Computed values

1. Al₁₂AuY₄ (space group Im-3m, cubic): r2SCAN theoretical density 4.49 g/cm³, energy above the convex hull of competing phases 20 meV per atom, cohesive energy 4.21 eV atom⁻¹, electronic DOS g(EF) 0.31 per eV per atom
2. NaAsTe₂ (space group C2, monoclinic): r2SCAN+rVV10 theoretical density 4.88 g/cm³, energy above the convex hull of competing phases 26 meV per atom, cohesive energy 2.72 eV atom⁻¹
3. RuCr₄V₅ (space group P4/mmm, tetragonal): r2SCAN theoretical density 7.31 g/cm³, energy above the convex hull of competing phases 53 meV per atom, cohesive energy 4.46 eV atom⁻¹, electronic DOS g(EF) 0.69 per eV per atom
4. Ga₄Sc₃Li (space group I4/mmm, tetragonal): r2SCAN theoretical density 4.87 g/cm³, energy above the convex hull of competing phases 51 meV per atom, cohesive energy 3.68 eV atom⁻¹, electronic DOS g(EF) 0.52 per eV per atom
5. Sc₂GeTe (space group R-3m, rhombohedral): r2SCAN+rVV10 theoretical density 5.21 g/cm³, energy above the convex hull of competing phases 20 meV per atom, cohesive energy 4.95 eV atom⁻¹, electronic DOS g(EF) 0.14 per eV per atom
6. AlNiY₃Se₇ (space group P6₃, hexagonal): r2SCAN theoretical density 5.36 g/cm³, energy above the convex hull of competing phases 18 meV per atom, cohesive energy 4.81 eV atom⁻¹
7. FeNb₄P (space group P4/mcc, tetragonal): r2SCAN theoretical density 8.02 g/cm³, energy above the convex hull of competing phases 131 meV per atom, cohesive energy 5.99 eV atom⁻¹, electronic DOS g(EF) 0.80 per eV per atom
8. Zn₉Ni₂Ba (space group I4₁/amd, tetragonal): r2SCAN theoretical density 7.39 g/cm³, energy above the convex hull of competing phases 25 meV per atom, cohesive energy 2.27 eV atom⁻¹, electronic DOS g(EF) 0.56 per eV per atom